First-principles data

r2SCAN+rVV10//rev-vdW-DF2 gives CH2CH(a) → C2H2(a) + H(a) on the Si-terminated (112) face of the tetragonal polymorph of MoSi2 (remark: not checked against measurements) an energy change of the surface reaction, each species adsorbed on its own of -0.23 eV. r2SCAN predicts that an O atom (bonded to 2 In and 1 Zn; 3.57 Å from the defect) at interstitial H (charge -1; as a hydroxyl; nearest metals Ga at 2.4 Å, In at 2.6 Å, In at 2.7 Å, Ga at 2.7 Å and Ga at 2.9 Å) in InGaZnO4 in a low-density amorphous state at 5.53 g/cm³ (remark: not checked against measurements; a learned potential made the glass; metals trap two of the electrons, and in HSE06 such forms are almost never as stable as charge +1; without the cell's charged background, about 0.2 eV higher per unit of positive charge; with the core hole its sign may differ) has an initial-state O 1s core-level shift (CLS) from the mean O binding energy in the defect-free film of -0.66 eV and an initial-state chemical shift of the O 1s XPS binding energy from the same atom's defect-free value of -0.06 eV.